At the PBEsol+D3(BJ) level, SbGaO2S (space group No. 99) shows an E_form of -1.3 eV per atom.
According to PBEsol, Co4N (space group No. 221) (at a pressure of 4 GPa) has a net magnetization of 1.2 μ_B/atom.
At the SCAN level, Hf2CAs (space group No. 194) (+2% isotropic strain within the (0001) plane) shows a density of states within about 0.2 eV of the Fermi energy of 0.414 states/eV per atom.
At the MACE-MPA-0 (machine-learned potential) level, SrCd6Zn4 (space group No. 187) (remark: without LO-TO splitting) shows a highest phonon wavenumber at q = 0 (without LO–TO splitting) of 137 cm⁻¹.